Computed values

Mg7SeTe6 in R-3m, +2.4% (0001) biaxial strain by PBE → hole mass (harmonic mean over directions) 0.262 m_e, energy relative to the unstrained cell 8.760 meV/atom, mean in-plane stress, positive in tension 2.203 GPa
LiLa4AgO8 in Cmmm by LDA → hole mass (harmonic mean over directions) 1.310 m_e
LuGa3O6 in Cm by rSCAN → hole mass (harmonic mean over directions) 1.140 m_e
ordered MgS0.875Se0.125 in P3m1, uniaxially strained by +1% along [0001] by r2SCAN → hole mass (harmonic mean over directions) 0.742 m_e
ScZnAlO4 in R3m, -1.5% (0001) biaxial strain by LDA (remark: doubtful) → hole mass (harmonic mean over directions) 1.764 m_e
AgMgBO3 in P63/mmc by LDA (remark: doubtful) → hole mass (harmonic mean over directions) 1.223 m_e
InGa2AlO6 in R3 by LDA (remark: doubtful) → hole mass (harmonic mean over directions) 1.611 m_e
Zn6SSe3Te2 in P3m1, external pressure of 1.5 GPa by optB88-vdW → hole mass (harmonic mean over directions) 0.236 m_e